Computed values

crystal; system; functional; remark; result
I-terminated Si(100)-(2×1) (one I per dimer atom); etch step (*Si)2(*SiI)SiI + HCl(g) → (*Si)2SiICl + *SiHI (HCl breaking the Si-Si dimer bond), 1.18 nm² slab model; r²SCAN+rVV10; "includes the strain of a crowded layer; its k-points omit Γ, so the gap may be too wide"; "pre-reaction highest occupied energy level of the slab with respect to vacuum -5.53 eV; position of the slab's lowest empty level prior to reaction, with the vacuum level set to zero -4.13 eV"
a 6-layer stack of MoS2 in AbA CaC AbA CaC AbA BcB stacking; sites lettered from the bottom, anions in capitals; rev-vdW-DF2 with spin-orbit coupling; not checked against measurements; "projected weight of the lowest-energy conduction band state on layer 5 from the bottom 13 %; projected weight of the lowest-energy conduction band state on layer 6 from the bottom 3 %"
Ga-Zn-O in the amorphous phase (Ga:Zn at. ratio 5:1); "O atom (bonded to 3 Ga; 2.19 Å from the defect) at an O vacancy (charge +2; the missing O was bonded to 2 Ga and 1 Zn; nearest metals Zn at 2.2 Å, Ga at 2.4 Å, Ga at 2.9 Å, Zn at 3.3 Å and Ga at 3.3 Å)"; r2SCAN; "such values missed their lab check; a learned potential made the glass; includes a lasting rearrangement of the glass"; "oxygen-17 quadrupolar coupling C_Q 4.10 MHz; quadrupole asymmetry parameter η 0.82"
S on As's site with added H near the interface of Al2O3 on As-terminated In0.5Ga0.5As(001); interface 1 (Al2O3 on the upper As-terminated In0.5Ga0.5As(001) face), 4.0 Å into the In0.5Ga0.5As; HSE06; "one site in one model; its depth differs with its charge; not checked against measurements"; E_B for H relative to H_i 9.1 Å into In0.5Ga0.5As (E_F at In0.5Ga0.5As VBM, E_B > 0 bound) 0.13 eV
gas-phase dissociation Ta(OEt)2 → Ta(OEt) + OEt; -; CCSD(T)//ωB97X-D3(BJ); "not checked against measurements; a ground state's spin is unsure; spin-contaminated; a structure keeps a stray imaginary mode"; bond dissociation energy D_0 5.46 eV
Ga-Zn-O in the amorphous phase (Ga:Zn at. ratio 1:5); "Zn atom (neighbours O at 1.96, 1.96 and 2.05 Å; H at 1.68 Å; nearest metal Zn at 2.61 Å; 1.68 Å from the defect) at an O vacancy holding one H (charge -1; as H on metal; the missing O was bonded to 4 Zn; nearest metals Zn at 1.6 Å, Zn at 1.7 Å, Zn at 1.7 Å, Zn at 2.2 Å and Zn at 3.5 Å)"; LAK ΔSCF on r²SCAN geometries; "not checked against measurements; a learned potential made the glass; metals trap two of the electrons, and in HSE06 such forms are almost never as stable as charge +1; without the cell's charged background, about 0.2 eV higher per unit of positive charge"; Zn 2p binding energy relative to the average for zinc in the defect-free film 0.34 eV
Mg/Ti co-substituted wurtzite AlN with cation-site fractions of 8.33% Mg and 8.33% Ti; Al40Mg4Ti4N48 SQS (one configuration), (0001) film strained biaxially by -2%, homogeneous +P to -P or reverse switching through the layered hexagonal structure; r2SCAN; not checked against measurements; "activation barrier for ferroelectric switching 481.3 meV per formula unit; end-point energy difference of the switching path (final minus initial) at fixed dopant arrangement 5.8 meV per formula unit; switched charge density along c divided by two (P_s) 139.1 μC/cm2"
rock-salt MgO; Hf_Mg center, spin state with total moment 1 μB for defect charge +1 and 2 μB for defect charge 0; HISS; "from an extrapolated curve; such values missed their lab check"; "ΔE_rel at q = 0, initial geometry q = +1 1.31 eV; S_HR in charge state 0, from the geometry of charge state +1 16"